First-principles data

SevenNet-0 (machine-learned potential) predicts that MgNOSc (Pmma) has a G_H of 58.37 GPa, an E_VRH of 153.1 GPa, a polycrystalline Poisson's ratio ν (Hill average) of 0.311, an isotropic aggregate V_P of 8.073 km/s, a transverse wave speed c_T in a polycrystalline solid of 4.228 km/s and a θ_D from the mean sound velocity of 604.8 K.

HSE06 gives magnesium lanthanum tantalum oxide (Mg2LaTaO6) (R-3) a lowest zone-center optical phonon frequency (negative if imaginary) of 77.92 cm-1.

HSE06 predicts that magnesium tantalum niobium nitride (Mg4TaNbN6) (C2) has a calculated min. direct gap of 3.250 eV.

PET-OMAD-S (machine-learned potential) predicts that CuHfPSi (P4/nmm) has a G_H of 85.05 GPa, an E_VRH of 213.5 GPa, a c11 of 265.3 GPa, a c12 of 108.7 GPa, a c13 of 90.32 GPa and a c33 of 210.8 GPa.

Measurements on unstrained AgAlS2 (chalcopyrite, I-42d) find a band gap of 3.13 eV. r2SCAN50 predicts that silver aluminum sulfide (AgAlS2) (R-3m) (uniaxial strain ε = -2.4% along [1-100]) has a calculated electronic band gap of 5.0 eV.

r²SCAN predicts that La4CuIn3 intermetallic (Pmm2) (uniaxial strain ε = -0.5% along [010]) has a cell length a of 4.602 Å, a b-axis lattice constant of 4.772 Å, a cell parameter along the c axis of 11.30 Å, a volumetric mass density of 6.447 g/cm^3, a nearest-neighbor distance averaged over all atoms of 2.995 Å and a d_min(La–first shell) of 3.036 Å.

WC predicts that AgYGaSn intermetallic (Pmmm) (lattice fixed to that of MgYGaSn) has a calculated electronic band gap of 0.0 eV.

PET-OMAD-S (machine-learned potential) gives palladinite (OPd) a c44 of 28.84 GPa, a polycrystalline Poisson's ratio ν (Hill average) of 0.404, an isotropic aggregate V_P of 5.066 km/s, a transverse wave speed c_T in a polycrystalline solid of 2.029 km/s and a θ_D from the mean sound velocity of 296.3 K.